{"formula": "MnGeO", "sg": "Imm2", "xc": "r2SCAN", "mean phonon frequency (Mn) [cm-1]": 178, "mean phonon frequency (Ge) [cm-1]": 124, "mean phonon frequency (O) [cm-1]": 328}
{"formula": "1T-NiTe2", "sg": "P-3m1", "xc": "r2SCAN", "plasma energy [eV]": 4.7, "root mean square Fermi speed [×10⁶ m/s]": 0.63, "states of both spins at Fermi level [per eV per atom]": 0.49, "electron phonon coupling lambda": 0.47, "transport electron phonon coupling": 0.49, "phonon energy below which half of the transport coupling lies [meV]": 11}
{"formula": "LiLa2NbO6", "sg": "P21/c", "xc": "r2SCAN", "electronic permittivity": 4.59, "ionic permittivity": 29.2, "refractive index": 2.14, "birefringence": 0.044, "reflectance below the gap": 0.132, "electronic polarisability [Å³ per formula unit]": 16.8}
{"formula": "pyrite-type OsS2", "sg": "Pa-3", "case": "holes", "xc": "HSE06 + spin-orbit coupling", "Seebeck coefficient at 600 K (doping 1e+18 per cm³) [μV/K]": 462, "Seebeck coefficient at 600 K (doping 1e+19 per cm³) [μV/K]": 584, "Seebeck coefficient at 600 K (doping 1e+20 per cm³) [μV/K]": 392, "Seebeck coefficient at 600 K (doping 1e+21 per cm³) [μV/K]": 206}
{"formula": "BaLaAlO4", "sg": "P212121", "xc": "r2SCAN", "powder d [pm/V]": 0.79, "largest d with pump and harmonic polarised alike [pm/V]": 1.09, "Miller ratio [pm/V]": 0.035}
{"formula": "NH4NaPO3F·H2O", "sg": "Pc", "xc": "r²SCAN+rVV10", "mean on site force constant (Na) [N/m]": 63, "mean on site force constant (P) [N/m]": 1058, "mean on site force constant (O) [N/m]": 399, "mean on site force constant (N) [N/m]": 999, "mean on site force constant (H) [N/m]": 258, "mean on site force constant (F) [N/m]": 190}
{"formula": "barium bismuth oxide (Ba4Bi2O)", "sg": "I4/mmm", "xc": "r²SCAN+rVV10", "remark": "has imaginary modes", "most imaginary phonon frequency [cm-1]": -79, "highest phonon frequency [cm-1]": 347, "highest longitudinal phonon frequency at gamma [cm-1]": 244}
{"formula": "chromium iodide (CrI3)", "sg": "C2/m", "case": "600 K", "xc": "r²SCAN+U+rVV10", "cubic forces at classical thermal displacements percent of harmonic": 25, "four phonon percent of heat carrying phonons scattering": 14, "tunnelling percent of conductivity": 7}